{"formula": "monoclinic hafnium oxide", "sg": "P2_1/c", "case": "boron interstitial, charge 0, spin 1/2, about C1 symmetry, nucleus: Hf with 7 O at 2.10 to 2.21 Å and 1 B at 2.36 Å, 2.36 Å from the atom with the most spin", "xc": "HSE06", "remark": "hardly checked against measurements for such a metal; this charge is never the stable one; the orbital term is left out, and may be large; the isotropic part lacks core polarization", "¹⁷⁷Hf principal hyperfine coupling constant (smallest in magnitude) [MHz]": -2.52, "hafnium-177 hyperfine interaction tensor eigenvalue with the middle absolute value [MHz]": -24.9, "principal component of A(¹⁷⁷Hf) with the largest absolute value [MHz]": -34.3}